Computed values

r2SCAN+D3(BJ) predicts that Na2AgAl3O6 (space group C2/m) (C2/m order with 56% unlike pairs) has a total energy with respect to the C2/m configuration with 67% unlike-atom pairs of -3.910 meV atom⁻¹.
r2SCAN+rVV10 predicts that VTaNbC3 (space group C2/m) (C2/m order with 56% unlike pairs) (remark: doubtful: it includes the strain energy of another functional's geometry) has a total energy with respect to the C2/m configuration with 67% unlike-atom pairs of 0.645 meV atom⁻¹.